| compound | symmetry | case | theory | work function [eV] |
|---|---|---|---|---|
| hexagonal Ti<sub>6</sub>SiAs<sub>2</sub> | P-62m | (11-20) facet, outermost layer Ti, subsurface 2 Ti | DFT-r2SCAN | 3.78 |